First-principles data

According to DFT-r2SCAN, Na3Li2I3Br2 (I4/mmm) has a r2SCAN E_g w/o SOC of 4.42 eV.
At the DFT-r2SCAN level, Mg₃Pd₂In₂ (R-3m, #166) shows a shear modulus of 27.7 GPa, an elastic modulus of 74.2 GPa, a Poisson ratio of 0.34, a density of 6.38 g cm⁻³, an incompressibility K of 71.9 GPa and an A_U of 0.86.